compound  symmetry  case  method  mean atomic volume [Å³ per atom]
Ag15CdIn15SnSe16S16  C2  no spin  HSEsol  25.6